SrSn2Se3, (010) film, about 11 Å thick (on the ordered crystal's own axes), with Te for the outermost Se
functional: r²SCAN
remark: doubtful: this method may have relaxed the cell to another structure than the given one
EA: 3.69 eV

MoCoCa₂O₆ (I4/m)
functional: HSE06
maximum atom-resolved spin moment: 2.692 Bohr magnetons